DFT-r2SCAN gives amorphous Ge20Te50Se25S5 (remark: a learned potential made the glass) a static dielectric constant of 17.8.
DFT-r2SCAN predicts that a-Si0.67B0.19Al0.08Ca0.06OxNy (N/(N+O) = 0.55) (remark: a learned potential made the glass) has a static dielectric constant of 7.08.
DFT-r2SCAN gives a-Zn0.39Si0.28W0.2Ga0.13O1.745 (remark: a learned potential made the glass) a static dielectric constant of 7.43.
DFT-r2SCAN gives amorphous (Ta₂O₅)₀.₅₇(Nb₂O₅)₀.₃₄(La₂O₃)₀.₀₉ (remark: a learned potential made the glass) a static dielectric constant of 21.2.
DFT-r2SCAN gives amorphous Sb20Ge14Se50Te16 (remark: a learned potential made the glass) a static dielectric constant of 16.1.
DFT-r2SCAN predicts that amorphous Hf52La25Si23 oxide (remark: a learned potential made the glass) has a static dielectric constant of 16.3.
DFT-r2SCAN gives a-Zn0.61Ge0.3Sn0.09O1.39 (remark: a learned potential made the glass) a static dielectric constant of 11.3.
DFT-r2SCAN predicts that amorphous Ge30Ga25Sn25W20 oxide (remark: a learned potential made the glass) has a static dielectric constant of 9.70.
DFT-r2SCAN predicts that amorphous Zn54Si26W20 oxide (remark: a learned potential made the glass) has a static dielectric constant of 9.77.
DFT-r2SCAN gives a-Si0.95Y0.05OxNy (N/(N+O) = 0.62) (remark: a learned potential made the glass) a static dielectric constant of 7.59.
DFT-r2SCAN predicts that a-Ge10S10Sb28Se52 (remark: a learned potential made the glass) has a static dielectric constant of 18.1.
DFT-r2SCAN gives amorphous N38Si32H30 at 2.687 g/cm³ (remark: a learned potential made the glass) a static dielectric constant of 7.97.